Computed values

Formula & Space group & Case & Method & Remark & Result \\
\hline
α-cristobalite SiO2(101) with 4.9 single Si-OH groups per nm² & - & reaction O-Hf(NEt2)3* + H2S → O-Hf(NEt2)2(SH)* + HNEt2 (co-reactant's ligand exchange; following O-H* + Hf(NEt2)4 → O-Hf(NEt2)3* + HNEt2; the grafted Hf is bonded to one O and one OH of the surface), surface cell area 1.63 nm² & r²SCAN+rVV10 & - & product-state bond length of the newly formed Hf–S bond 2.46 Å \\
HfO2 (polar orthorhombic, Pca2_1) with Y on 6.25% of cation sites and O-site vacancies of which 1.56% of O sites are compensating and 3.12% uncompensated & - & cell and ions relaxed to zero stress, single Hf30Y2O61 SQS cell, single-domain state, 1 along the long axis, 3 along P measured from the fluorite phase & r²SCAN+rVV10 & not checked against measurements; an electronic state is unsure & stiffness tensor element c11 379 GPa; stiffness tensor element c22 381 GPa; stiffness tensor element c33 365 GPa; stiffness tensor element c23 126 GPa; stiffness tensor element c13 117 GPa; stiffness tensor element c12 154 GPa \\
a-In–Ga–Zn–O with cation ratio In:Ga:Zn = 1:3:2 & - & O atom (neighbours Ga at 1.87 Å (which has 4 O), Ga at 1.91 Å (4 O), Zn at 2.04 Å (4 O)), defect-free, melt-quenched sample 2, broadened by 1 eV, energy scale aligned to the experimental peak of ZnO & LAK with a full core hole on r²SCAN geometries & not checked against measurements; a learned potential made the glass & O K-edge XAS peak cross-section (1st of 3 peaks) 1.47 Mb; absolute height of the 2nd of 3 peaks in the oxygen K-edge absorption spectrum 0.89 Mb; O K-edge absorption cross section at the 3rd of 3 peaks 0.41 Mb \\
the aqueous conversion of [Ga(H3SiO4)(OH)(H2O)4]⁺ (octahedral, singlet, ligand bound by 1 O, protonated at O ×3) to [Ga(H3SiO4)(OH)(H2O)3]⁺ (trigonal bipyramidal, singlet, ligand bound by 1 O, protonated at O ×3) & - & balanced by liquid water; ligand, in any protonation state: silicate & r²SCAN-D4/SMD//B3LYP-D4 with no outer waters & not checked against measurements & standard Gibbs energy difference (products − reactants) at 25 °C 11.2 kJ mol⁻¹ \\
SiO2 on Si(110) & - & O atom (bonded to 2 Si at 1.63 to 1.64 Å with an angle of 121°; 2.8 Å from the defect's centre; 2.1 Å into the amorphous SiO2 from the interface) at an O vacancy (charge 0; 2.5 Å into the amorphous SiO2 from the interface) in a stack & r²SCAN ΔSCF on HSE06 geometries & atoms' shifts narrowly missed their lab check; one small model of the interface & O 1s XPS peak shift toward higher binding energy from the average position inside the amorphous SiO2 before the defect is introduced -0.78 eV \\
rutile-phase TiO2 containing 1 N and 1 F in place of O atoms per 8 formula units & - & minimum-energy configuration among those examined, no residual stress, sp. gr. Cm, rutile parent-cell axes (a ≤ b) & LDA & not checked against measurements & a-axis length 4.564 Å; b 4.564 Å; unit-cell edge length c 2.939 Å; cell volume per formula unit 30.61 Å³; maximum absolute deviation of the lattice angles α, β, γ from 90° 0.8 degrees \\
pristine TiN(100) & - & reaction MoO2Cl2 → MoO2Cl* + Cl* at a full inhibitor layer of pivalic acid (bound by tBuCOOH → C5H9O2* + ½ H2; 3.9 per nm²), 1.78 nm² surface unit cell & r²SCAN+rVV10 & not checked against measurements; a product has no bond to the surface, and might desorb; the reference layer relaxed to a lower form & reaction energy with the products still adsorbed, referenced to the separated reactants 0.58 eV \\
gaseous Ga(SH) & - & name: (sulfanyl)gallium & binary-encounter-Bethe (BEB) theory on Hartree-Fock orbitals with an ωB97M-V threshold & not checked against measurements & total electron-impact ionization cross section Q_ion(70 eV) 7.62 Å²; total electron-impact ionization cross section Q_ion(100 eV) 7.10 Å²; total electron-impact ionization cross section Q_ion(200 eV) 5.42 Å²; total electron-impact ionization cross section Q_ion(500 eV) 3.22 Å²; total electron-impact ionization cross section Q_ion(1000 eV) 2.01 Å² \\
reaction Al(N(CH3)2)(iPr-amd)* → Al(N(CH3)2)* + iPr-amd* on Al/Ni-terminated NiAl(110) & - & iPr-amd: N,N'-diisopropylacetamidinate & rev-vdW-DF2 & this method missed its lab check; the saddle has no imaginary mode on a rigid slab; DFT didn't follow the whole path & reaction barrier measured from the adsorbed reactant 1.44 eV \\
amorphous In-Ga-Zn oxide (In:Ga:Zn = 1:3:6) & - & Ga atom (neighbours O at 1.82, 1.82 and 1.86 Å; nearest metal Ga at 2.63 Å; 2.13 Å from the defect) at an O vacancy (charge +1; the missing O was bonded to 2 Ga and 1 Zn; nearest metals Ga at 1.1 Å, Ga at 2.1 Å, Zn at 2.4 Å, Zn at 3.1 Å and Zn at 3.6 Å) & r2SCAN & a learned potential made the glass; this form is never the stable one in HSE06 & Ns↑ − Ns↓ in the atom's PAW sphere 0.038 electrons; α minus β p-electron population in the atom's PAW sphere 0.085 electrons; d-projected spin population within the atomic PAW sphere 0.019 electrons \\
low-density a-InGaZnO4 (ρ = 4.75 g/cm³) & - & O atom (bonded to 2 In and 2 Zn; 3.16 Å from the defect) at interstitial H (charge -1; as H on metal; nearest metals Zn at 1.7 Å, In at 1.8 Å, Zn at 2.9 Å, In at 3.2 Å and Ga at 3.3 Å) & LAK on r²SCAN geometries & such values missed their lab check; a learned potential made the glass; usually not the lowest form at this charge & ¹⁷O C_Q 1.44 MHz \\
electron-impact ion-pair formation from gas-phase Ir(NH2) giving Ir⁺ + NH2⁻ & - & - & B2GP-PLYP-D3(BJ)//ωB97X-D3(BJ) & not checked against measurements; a ground state's spin is unsure & 0 K thermochemical threshold energy 11.27 eV \\
diamond cubic Si & Fd-3m & Sn-Zn pair (Sn_Si–Zn_Si), charge -1, spin 1/2, about C3v symmetry, nucleus: Si with 3 Si at 2.34 to 2.35 Å and 1 Sn at 2.53 Å, 2.53 Å from the atom with the most spin, mean of 3 alike & DD-PBE0 on HSE06 geometries & - & spin density integrated over the atom's Voronoi cell 0.035 electrons \\
O impurity at an interstitial site in the Σ75 asymmetric GB of fcc Ir, θ = 52.2°, (3 -4 0)/(2 -11 10) & - & site 68 of 132, sorted from most to least stable with an ML potential, 0.9 solute atoms nm⁻² & r2SCAN & - & shortest O-Ir contact 1.97 Å; q_Bader(O solute) -0.94 e; V_Voronoi(O solute) 11.1 Å³ \\
amorphous Ga2O3 & - & O atom (bonded to 3 Ga at 1.92 to 2.03 Å), defect-free, melt-quenched sample 2 & r2SCAN & such values missed their lab check; a learned potential made the glass & ¹⁷O C_Q 3.36 MHz; η (EFG) 0.45 \\
As-doped wurtzite Al0.67Sc0.33N (4.17% anion substitution) & - & fully relaxed, single Al32Sc16N46As2 SQS & r²SCAN+rVV10 & - & √(C33^D/ρ) 8.93 km/s \\
ZrO2:Sr (Pca2₁, 3.12% cation-site substitution, 1.56% of O sites vacant for charge balance) & - & (111) film with εxx = εyy = -1% in the film plane, one quasirandom Zr31SrO63 supercell, monodomain, index 1 for the long axis, index 3 for the polarization direction relative to fluorite & r2SCAN & not checked against measurements & piezoelectric stress coefficient e33 -1.61 C/m2; piezoelectric stress coefficient e31 -1.52 C/m2; piezoelectric stress coefficient e32 -2.01 C/m2; piezoelectric stress coefficient e15 -0.24 C/m2; piezoelectric stress coefficient e24 0.67 C/m2 \\
m-ZrO2 & - & F-H pair (F_O–H_i), charge +1, spin 1/2, on the O site with 3 Zr at a mean 2.09 Å, about C1 symmetry, nucleus: H with 1 O at 0.97 Å and 1 Zr at 2.48 Å, part of the defect, 2.58 Å from the atom with the most spin & HSE06 & this charge is never the stable one & ¹H A-tensor principal component of least magnitude 23.5 MHz; intermediate-magnitude principal value of the ¹H hyperfine tensor 23.9 MHz; ¹H principal hyperfine coupling constant (largest in magnitude) 30.7 MHz \\
alpha-quartz GeO2 & P3121 & Y on Ge's site & HSE06 & not converged with the cell's size; the host's gap may be too narrow; not checked against measurements & (3+/+) level relative to the valence band maximum 1.72 eV; (3+/+) level's depth below the conduction band minimum 4.13 eV \\
ionization equilibrium In(OH)3(H2O)3 ⇄ H⁺ + In(OH)4⁻ + 2 H2O in aqueous medium & - & - & PBE0-D3(BJ)/SMD//B3LYP-D4 with no outer waters and a literature proton hydration energy & the same calculation in ωB97M-V/SMD missed its lab check; the method's mean absolute error on like measurements is 4.1 log units & negative base-10 logarithm of the acid dissociation constant at 25 °C 7.0 \\
fcc Cu symmetric tilt Σ5 (210)/[001] GB with W solute & - & Γ = 1/0.86 atoms/nm² & r2SCAN & not checked against measurements & E(solute at its as-cleaved free-surface site) − E(solute on a substitutional site in bulk Cu) 1.28 eV \\
amorphous Ga-Zn-O with Ga:Zn = 1:2 & - & Zn atom (bonded to 5 O; to 4 O without the defect; 2.45 Å from the defect) at interstitial H (charge -1; as a hydroxyl; nearest metals Zn at 2.3 Å, Zn at 2.4 Å, Ga at 2.6 Å, Ga at 2.6 Å and Ga at 2.9 Å) & LAK on r²SCAN geometries & such values missed their lab check; a learned potential made the glass; metals trap two of the electrons, and in HSE06 such forms are almost never as stable as charge +1 & ⁶⁷Zn NQCC (C_Q) 14.8 MHz \\
wet-etch step in which aqueous F⁻ together with NH4⁺ breaks the Si-O bond of SiF3-OSi(OH)3 (cluster model for SiO2) & - & reactants plus 3 explicit H2O, preformed etchant complex conc. 1 M, associative mechanism & PBE0-D3(BJ)/SMD//B3LYP-D4 & this method missed its lab check & ΔG‡(25 °C, largest rise from reactants or any earlier minimum) 42.5 kJ mol⁻¹; log10 of the Eyring rate constant per bond (s⁻¹) at 25 °C and 1 M preassociated etchant 5.4 \\
(0001)-oriented TaSi2 surface & P6422 & - & RPBE//rev-vdW-DF2 & not checked against measurements & surface energy γ 2.16 J/m^2 \\